First-principles data

Crystal; System; Functional; Remark; Initial-state O 1s binding-energy shift (relative to its element's mean in the defect-free film) [eV]; Initial-state O 1s binding-energy shift (relative to the same atom without the defect) [eV]
amorphous In-Ga-Zn oxide (In:Ga:Zn = 2:1:1); "O atom (bonded to 1 In, 1 Ga and 1 Zn; 2.76 Å from the defect) at interstitial H (charge -1; as H on metal; nearest metals Ga at 1.6 Å, In at 2.6 Å, Ga at 2.7 Å, Zn at 2.7 Å and Ga at 2.8 Å)"; r2SCAN; "not checked against measurements; a learned potential made the glass; usually not the lowest form at this charge; without the cell's charged background, about 0.2 eV higher per unit of positive charge; with the core hole its sign may differ"; -0.14; -0.10